First-principles data

[PW91] tetragonal Al4 Cu1 Ru1 (P4/mmm) (remark: doubtful: it includes the strain energy of another functional's geometry): enthalpy of formation = -0.30 eV/atom
[MACE-MPA-0 (machine-learned potential)] Th2AlH4 (I4/mcm): enthalpy of formation = -0.52 eV/atom
[PET-OMat-S (machine-learned potential)] monoclinic Hg3 Se3 Sn1 Te1 (Pm) (remark: doubtful: it includes the strain energy of another functional's geometry): enthalpy of formation = -0.12 eV/atom
[r2SCAN] orthorhombic O5 Sb1 W1 (Pnma) (remark: doubtful: it includes the strain energy of another functional's geometry): enthalpy of formation = -1.66 eV/atom
[r2SCAN] PdSb2S6 (C2/m) (remark: doubtful: it includes the strain energy of another functional's geometry): enthalpy of formation = -0.12 eV/atom
[PET-OMat-S (machine-learned potential)] orthorhombic ordered W0.5Mo0.5 (Ama2): enthalpy of formation = 0.09 eV/atom
[PET-OMat-S (machine-learned potential)] CeLaCu4 (F-43m): enthalpy of formation = -0.06 eV/atom
[LDA] monoclinic Pt1 S2 Se2 Sn1 (P2/m) (remark: doubtful: it includes the strain energy of another functional's geometry): enthalpy of formation = -0.47 eV/atom
[PBEsol] trigonal C1 Hf1 Hg1 O1 (P3m1): enthalpy of formation = -0.59 eV/atom
[r2SCAN] monoclinic ordered CoGe0.4Si0.6 (C2/m) (remark: doubtful: it relaxed to a cell whose proportions differ from the given one's by over 8%): enthalpy of formation = -0.14 eV/atom
[r2SCAN] monoclinic Pb2O3 (lead sesquioxide) (P21/c): enthalpy of formation = -1.14 eV/atom; vs lab value: formation enthalpy = -491.7 kJ/mol (298 K)
[PBEsol] orthorhombic Br1 Cl1 Cs1 I1 Pb1 (Pmmm): enthalpy of formation = -1.37 eV/atom
[SCAN] rhombohedral ordered Sr0.5Ca0.5S (R-3m): enthalpy of formation = -2.48 eV/atom
[PBEsol] trigonal Ag1 Au2 In1 (P3m1): enthalpy of formation = 0.00 eV/atom
[revPBE] orthorhombic ordered Ba0.5Ca0.5SnO3 (Amm2): enthalpy of formation = -2.00 eV/atom
[PBE] monoclinic ordered In0.25Ga0.5Al0.25P (Cm): enthalpy of formation = -0.44 eV/atom